First-principles data

Q: What does r2SCAN+rVV10 give for one H2O molecule in amorphous phase of HfAl₂O₅ (bottleneck of one cell, d(center–nearest atom) = 1.73 Å in the unperturbed host, guest–host d_min = 1.30 Å for H···O) (remark: not checked against measurements; a learned potential made the glass; for the intact gas, which may also react with the glass)?
A: The permeation barrier (highest point on the lowest-barrier path through the glass, relative to the free gas) is 1.30 eV and the zero-point energy correction to the permeation barrier is 0.13 eV.

Task: estimate the rev-vdW-DF2 result for the reaction Ti(N(CH3)2)* → Ti(CH3NCH2)* + H* on Al-terminated γ-TiAl(110) (remark: this method missed its lab check; the barrier may be too low, as DFT didn't follow the whole path).
Answer: reaction barrier measured from the adsorbed reactant 0.54 eV

Task: estimate the ωB97X-D3(BJ) result for the transition state for HF + cyclo[OSiH₂OSiH₂OSiH₂] → HOSiH₂OSiH₂OSiH₂F in the gas phase (singlet path; second reactant: a molecular model of a siloxane ring of three Si; surface modeled: silica).
Answer: distance between the Si and F atoms of the bond being made 1.93 angstrom and Mayer's bond order for the nascent silicon-fluorine bond 0.58

Q: What does transition-state theory on HSE06-D3(BJ)//r2SCAN+rVV10 give for the reaction PH3(g) + H* → PH2* + H2(g) (exchange with a surface group; the two bonds swap partners) at a surface Si atom on H-covered Si(001)-2×1, strained by +1.5% in its plane (2.44 nm² cell) (remark: not checked against measurements)?
A: The common logarithm of the barrier-crossing frequency per free site, in s⁻¹, from the gas at 1 Torr and 400 °C is -10.9, the common logarithm of the barrier-crossing frequency per free site, in s⁻¹, from the gas at 1 Torr and 600 °C is -7.7, the common logarithm of the barrier-crossing frequency per free site, in s⁻¹, from the gas at 1 Torr and 800 °C is -5.6, the common logarithm of the barrier-crossing frequency per free site, in s⁻¹, from the gas at 1 Torr and 1000 °C is -4.1, the log₁₀ of the first-order rate constant for reaction from the adsorbed state, in s⁻¹, at 400 °C is -3.6 and the log₁₀ of the first-order rate constant for reaction from the adsorbed state, in s⁻¹, at 600 °C is 0.0.